NaZrS2 (R3m); DFT (PBEsol); computed band-gap energy 0.00 eV
WNbTaC$_{3}$ (I4mm); PET-OMat-S (machine-learned potential); mean atomic volume 11.1 Å³/atom
Sc2CO (P-6m2); DFT (PBEsol); mean atomic volume 13.8 Å³/atom
Nb$_{3}$Hf$_{2}$C$_{2}$N$_{3}$ (C2/m), [010]–[100] shear strain: +4.5%; DFT (PBEsol); computed band-gap energy 0.00 eV
LiCrTiO4 (Imma); DFT-LDA; maximum atom-resolved spin moment 2.412 μB
InAlLaN$_{3}$ (P3m1); PET-MAD-S 1.6 (machine-learned potential) (remark: without LO-TO splitting); highest Γ-point phonon frequency 602 cm⁻¹
Ti$_{3}$C$_{2}$Sn MAX phase (P6$_{3}$/mmc); rSCAN; computed band-gap energy 0.00 eV
ordered AsSbSe$_{1.5}$Te$_{1.5}$ (Cm), pressurized to 4.5 GPa; PBE+D3(BJ); mean atomic volume 24.6 Å³/atom
NbW (Cmme); DFT (PBE); softest optical mode frequency at q = 0 (negative if unstable) 97.17 cm⁻¹
LaCsO$_{2}$ (P4mm); MACE-MPA-0 (machine-learned potential) (remark: doubtful: it relaxed to a cell whose proportions differ from the given one's by over 8%; without LO-TO splitting); highest Γ-point phonon frequency 307 cm⁻¹
TiSi$_{3}$O$_{8}$ (P$\bar{4}$m2), P$\bar{4}$m2 site ordering; r2SCAN meta-GGA; computed band-gap energy 4.71 eV
cubic TiSnO$_{3}$, in the PbTiO$_{3}$ lattice; DFT (PBEsol) (remark: doubtful); m$_{e}$* 0.64 m0